r2SCAN+rVV10 run on a free-standing (011) film of 8 cation layers cut from non-polar orthorhombic (Pbcn) ZrO2, indexed on a 5.0 × 5.6 × 5.2 Å cell, with 3 H2O taken up on each face per 38 Å² cell (remark: this method missed its lab check; the Pbcn crystal isn't quite a minimum; rough, as the bare film leaves this phase) finished: energy change from the bare film (per H2O taken up, negative if favorable) = -1.533 eV
one-shot HSE06 on r2SCAN+rVV10 orbitals and geometries run on a free-standing (110) film of 6 cation layers cut from tetragonal (P42/nmc) HfO2, indexed on a 3.6 × 3.6 × 5.2 Å cell, with 1 × (O added as a peroxide) on each face per 26 Å² cell (remark: not checked against measurements; it may have no barrier to the lower form; the bare film was held to its symmetry; only metastable) finished: energy change from the bare film (per O added as a peroxide, taking up O2, negative if favorable) = 0.046 eV, change in ionisation energy from the bare film (from the bulk band edge, mean of both faces) = -0.30 eV
r2SCAN on r2SCAN+rVV10 geometries run on substrate-free Hf0.5Zr0.5O2 film with a thickness of 6 cation layers, cut parallel to the (001) plane of the polar Pca21 crystal, polar axis c, Hf and Zr in alternate planes, at +3% biaxial strain, with 1 × (OH⁻ added on the positive face and H⁺ added on the negative face) per 28 Å² cell (remark: not checked against measurements; includes the effect of the field from its faces' net charge; rough, as the bare film leaves this phase) finished: energy change from the bare film (per pair of charges put on the faces, taking up H2O, negative if favorable) = -0.572 eV